r2SCAN+rVV10 run on CuCl2 in its bulk form [C2/m], etch reaction CuCl2(s) + 2 HI(g) → CuI2(g) + 2 HCl(g) finished: energy of the overall reaction per atom removed = 1.19 eV
HSE06-D3(BJ)//r2SCAN+rVV10 run on uncovered (110) surface of SnO2 in the rutile structure, reaction Sn* + 4 CH3COOH(g) → Sn vacancy holding 4 H + Sn(CH3COO)4(g) at a top Sn atom (originally bonded to 5 O), 1.29 nm² cell (remark: r2SCAN+rVV10 missed its lab check on which materials etch; sensitive to the slab's thickness) finished: energy of the overall reaction per atom removed = -1.72 eV
RPBE//r2SCAN+rVV10 run on (01-12) face of α-AlF3 after addition of one AlF3 formula unit, reaction Al* + 3 F* + 2 Zn(C2H5)2(g) → AlF(C2H5)2(g) + 2 ZnF(C2H5)(g) at the added Al atom (originally bonded to 5 F), 1.92 nm² cell (remark: r2SCAN+rVV10 missed its lab check on which materials etch) finished: energy of the overall reaction per atom removed = 3.05 eV
r2SCAN+rVV10 run on NiCl2 in its bulk form [R-3m], etch reaction NiCl2(s) + Hdmae(g) → NiCl(dmae)(g) + HCl(g) (dmae = 2-dimethylaminoethoxide) finished: energy of the overall reaction per atom removed = 2.21 eV
ωB97M-V//r2SCAN+rVV10 run on bulk La2O3 [P-3m1], etch reaction 1/2 La2O3(s) + 3 HCl(g) + PEt3(g) → LaCl3(PEt3)(g) + 1.5 H2O(g) (remark: only r2SCAN+rVV10 has a lab check's verdict) finished: energy of the overall reaction per atom removed = -0.69 eV
r2SCAN+rVV10 run on amorphous-phase HfF4, reaction Hf* + 4 F* + 3 Zn(C2H5)2(g) → Hf vacancy + HfF(C2H5)3(g) + 3 ZnF(C2H5)(g) at a top Hf atom (originally bonded to 6 F), 1.39 nm² cell (remark: this method missed its lab check on which materials etch; one site of one small amorphous model) finished: energy of the overall reaction per atom removed = 6.51 eV
ωB97M-V//r2SCAN+rVV10 run on fluorinated (-111)-oriented slab of monoclinic HfO2 with 18.3 × 10¹⁴ fluorine atoms per cm², reaction Hf* + 4 F* + CF3COOH(g) → Hf vacancy + HfF3(CF3COO)(g) + HF(g) at a top Hf atom (originally bonded to already come out onto the surface, 6.3 Å from its site, and has 6 F), in a rebuilt form of the surface, 1.31 nm² cell (remark: r2SCAN+rVV10 missed its lab check on which materials etch; the surface has many rebuilt forms, and lower ones may exist; the surface is metastable, as it has a lower form) finished: energy of the overall reaction per atom removed = 3.18 eV
HSE06-D3(BJ)//r2SCAN+rVV10 run on surface-fluorinated wurtzite ZnO(10-10), θ(F) = 11.9 nm⁻², reaction Zn* + 2 F* + Hacac(g) → Zn vacancy + ZnF(acac)(g) + HF(g) at a top Zn atom (originally bonded to 4 F and 1 O), 1.34 nm² cell (remark: r2SCAN+rVV10 missed its lab check on which materials etch; the surface is metastable, as it has a lower form) finished: energy of the overall reaction per atom removed = 2.04 eV
RPBE//r2SCAN+rVV10 run on fluorinated (111) surface of cubic bixbyite In2O3, 3.4 F atoms/nm², reaction In* + 3 F* + PMe3(g) → In vacancy + InF3(PMe3)(g) at a top In atom (originally bonded to 3 O and 3 F), 1.78 nm² cell (remark: not checked against measurements) finished: energy of the overall reaction per atom removed = 2.57 eV
rev-vdW-DF2//r2SCAN+rVV10 run on clean NiO(100), reaction Ni* + 2 Hhfac(g) → Ni vacancy holding 2 H + Ni(hfac)2(g) at a top Ni atom (originally bonded to 5 O), 1.38 nm² cell (remark: r2SCAN+rVV10 missed its lab check on which materials etch; a structure isn't fully relaxed; another spin state is close in energy) finished: energy of the overall reaction per atom removed = -0.89 eV
HSE06-D3(BJ)//r2SCAN+rVV10 run on bare (0001) surface of α-Al2O3, reaction Al* + 3 CH3COOH(g) → Al vacancy holding 3 H + Al(CH3COO)3(g) at a top Al atom (originally bonded to 3 O), 1.37 nm² cell (remark: r2SCAN+rVV10 missed its lab check on which materials etch) finished: energy of the overall reaction per atom removed = -2.06 eV
ωB97M-V//r2SCAN+rVV10 run on CoCl2 in its bulk form [R-3m], etch reaction CoCl2(s) + 2 THF(g) → CoCl2(THF)2(g) (remark: only r2SCAN+rVV10 has a lab check's verdict) finished: energy of the overall reaction per atom removed = 0.28 eV
r2SCAN+rVV10 run on ZrF4 in its bulk form [C2/c], etch reaction ZrF4(s) + 4 NH3(g) → Zr(NH2)4(g) + 4 HF(g) finished: energy of the overall reaction per atom removed = 7.89 eV
rev-vdW-DF2//r2SCAN+rVV10 run on LiF(100), reaction Li* + F* + 2 pyridine(g) → Li vacancy + LiF(py)2(g) (py = pyridine) at a top Li atom (originally bonded to 5 F), 1.18 nm² cell (remark: not checked against measurements) finished: energy of the overall reaction per atom removed = 2.11 eV
HSE06-D3(BJ)//r2SCAN+rVV10 run on YF3(010) facet, reaction Y* + 3 F* + TMEDA(g) → Y vacancy + YF3(TMEDA)(g) (TMEDA = tetramethylethylenediamine) at a top Y atom (originally bonded to 8 F), 1.66 nm² cell (remark: not checked against measurements) finished: energy of the overall reaction per atom removed = 3.76 eV
rev-vdW-DF2//r2SCAN+rVV10 run on fluorinated beta-Ga2O3(010), 11.6 F/nm², reaction Ga* + 3 F* + 2 PEt3(g) → Ga vacancy + GaF3(PEt3)2(g) at a top Ga atom (originally bonded to 3 F and 2 O), 1.37 nm² cell (remark: not checked against measurements; the surface is metastable, as it has a lower form) finished: energy of the overall reaction per atom removed = 1.50 eV
ωB97M-V//r2SCAN+rVV10 run on (100) crystal plane of beta-phase ZrF4, as a surface, reaction Zr* + 4 F* + 4 HBr(g) → Zr vacancy + ZrBr4(g) + 4 HF(g) at a top Zr atom (originally bonded to 6 F), 1.54 nm² cell (remark: r2SCAN+rVV10 missed its lab check on which materials etch) finished: energy of the overall reaction per atom removed = 4.34 eV
HSE06-D3(BJ)//r2SCAN+rVV10 run on 5-coordinated surface site of ScF3 (100), reaction Sc* + 3 F* + TMEDA(g) → Sc vacancy + ScF3(TMEDA)(g) (TMEDA = tetramethylethylenediamine) at a top Sc atom (originally bonded to 5 F), 1.62 nm² cell (remark: not checked against measurements; the vacancy's form may be peculiar to r2SCAN+rVV10) finished: energy of the overall reaction per atom removed = 3.58 eV
RPBE//r2SCAN+rVV10 run on solid copper [Fm-3m], etch reaction Cu(s) + 2 HCl(g) + NH3(g) → CuCl2(NH3)(g) + H2(g) (remark: only r2SCAN+rVV10 has a lab check's verdict) finished: energy of the overall reaction per atom removed = 0.14 eV
RPBE//r2SCAN+rVV10 run on LaF3(0001) facet, reaction La* + 3 F* + 3 C2H6(g) → La vacancy + La(C2H5)3(g) + 3 HF(g) at a top La atom (originally bonded to 9 F), 1.33 nm² cell (remark: r2SCAN+rVV10 missed its lab check on which materials etch) finished: energy of the overall reaction per atom removed = 11.51 eV
rev-vdW-DF2//r2SCAN+rVV10 run on LaCl3(10-10) facet, reaction La* + 3 Cl* + 2 CH4(g) → La vacancy + LaCl(CH3)2(g) + 2 HCl(g) at a top La atom (originally bonded to 8 Cl), 1.96 nm² cell (remark: r2SCAN+rVV10 missed its lab check on which materials etch) finished: energy of the overall reaction per atom removed = 9.88 eV
rev-vdW-DF2//r2SCAN+rVV10 run on 5-coordinated surface site of GaF3 (01-12), reaction Ga* + 3 F* + 2 HI(g) → Ga vacancy + GaFI2(g) + 2 HF(g) at a top Ga atom (originally bonded to 5 F), 2.01 nm² cell (remark: r2SCAN+rVV10 missed its lab check on which materials etch) finished: energy of the overall reaction per atom removed = 2.54 eV
RPBE//r2SCAN+rVV10 run on fluorinated monoclinic ZrO2(-111), with 18.0 F per nm², reaction Zr* + 4 F* + H(Me2amd)(g) → Zr vacancy + ZrF3(Me2amd)(g) + HF(g) (Me2amd = N,N'-dimethylacetamidinate) at a top Zr atom (originally bonded to already come out onto the surface, 6.4 Å from its site, and has 6 F), in a rebuilt form of the surface, 1.33 nm² cell (remark: r2SCAN+rVV10 missed its lab check on which materials etch; the surface has many rebuilt forms, and lower ones may exist; the surface is metastable, as it has a lower form) finished: energy of the overall reaction per atom removed = 1.46 eV
HSE06-D3(BJ)//r2SCAN+rVV10 run on amorphous-phase AlOF, reaction Al* + 3 F* + H(Me2amd)(g) → Al vacancy + AlF2(Me2amd)(g) + HF(g) (Me2amd = N,N'-dimethylacetamidinate) at a top Al atom (originally bonded to 4 F and 2 O), in a rebuilt form of the surface, 1.39 nm² cell (remark: r2SCAN+rVV10 missed its lab check on which materials etch; one site of one small amorphous model) finished: energy of the overall reaction per atom removed = 4.80 eV